First-principles data

Crystal	Case	Theory	Remark	log10(k1/s⁻¹), forward step, T = 200 °C	log10(k1/s⁻¹), forward step, T = 300 °C	log10(k1/s⁻¹), forward step, T = 400 °C
reaction TiCpCl3* → TiCpCl2* + Cl* on Al-terminated γ-TiAl(110) precovered with 6.6 H per nm²	A = 1.37 nm²	harmonic transition-state theory on optB88-vdW//rev-vdW-DF2	the same calculation in rev-vdW-DF2 missed its lab check on clean surfaces' barriers; the layer rearranges into a lower form than its reference; counts from the reactant's rearranged layer; the top may be too high, as its layer is in a higher form than the reactant's; may be too fast, as any rise to the separated fragments isn't counted	11.3	11.5	11.6